crystal  space group  system  method  remark  total energy minus that of the Pm configuration in which 45% of pairs are unlike [meV per atom]
ordered WS1.25Se0.75  Pm, #6  Pm-type order, 35% pairs of dissimilar atoms  PBEsol  doubtful: it includes the strain energy of another functional's geometry  5.509